Calculated properties

tetragonal TiAlN (space group I-4m2), (100) facet, t_film = 8.3 Å; r²SCAN; work function: 3.4 eV